Computed values

PBEsol gives Fe₃Ir (R3̄m) a D(E) averaged from about 0.2 eV below to about 0.2 eV above EF of 0.795 states/eV per atom, a Fermi-surface average of vF of 3.744 10⁵ m/s, a spin polarisation in the vicinity of the Fermi level of 1.53 %, an isotropic shear modulus μ (Hill approximation) of 93.08 GPa, an E_VRH of 245.3 GPa and a c11 of 389.6 GPa.

r²SCAN gives I(Tl)× in TlIO₃ (R3m) (45-atom cell, from the pure elements) an E_form of 3.5 eV.

PBEsol+DMFT predicts that N(O) (4-fold site) in La₂ScPdO₆ (C2/m) (1 in 18) has a maximum dynamically screened moment of a d shell in the paramagnetic state of 0.721 Bohr magnetons and a largest instantaneous d-shell moment m_inst of 1.173 Bohr magnetons.

r2SCAN+rVV10 gives Co substituting for Ni in NiGa5 (I4/mcm) (1 in 4) (remark: doubtful) a D(E) averaged from about 0.4 eV below to about 0.4 eV above EF of 0.289 states/eV per atom.

HSE06 gives a neutral Pd-on-Fe antisite in a sheet of FePd2O6 (36-atom cell, from the pure elements) (remark: doubtful: it includes the strain energy of another functional's geometry) an E_form of 2.2 eV.

PBEsol predicts that a (112̄0)-oriented film of LaAl₂Ge₂ (about 8 Å thick) has a lattice parameter a of 6.935 angstrom, a b lattice parameter of 7.431 angstrom, a mean nearest-neighbor separation of 2.634 angstrom and a thickness d from the bottommost to the topmost atom of 6.749 angstrom.

r2SCAN+D3(BJ)-ATM predicts that the (110) face of CuGa₂AsSe₂ (Cmc2₁) (11.9 Å film) has a surface energy σ of 0.5 J/m^2.

LDA predicts that Ag(Te)× (site 2 of 2) in ScAgTe₂ (P2/m) (32-atom cell, from the pure elements) (remark: doubtful: it includes the strain energy of another functional's geometry) has an E_form of 2.3 eV.